DFT results

We ran DFT-PBEsol on the band of the antisymmetric C-H stretch of CH3 bonded to Si (6 modes per cell) at the reacting site before the step O-SiMe3* + MgCp2 → O-Mg(C5H5)* + Si(C5H5)Me3 (earlier: SiMe3(NMe2) binds at O-H and loses NMe2 as HNMe2) on OH-terminated α-cristobalite SiO₂(101) with 4.9 single Si-OH groups per nm² (A_cell = 1.6 nm²) (remark: not checked against measurements) and found that its per-cell infrared absorption intensity for light polarized normal to the surface is 7.7 km/mol.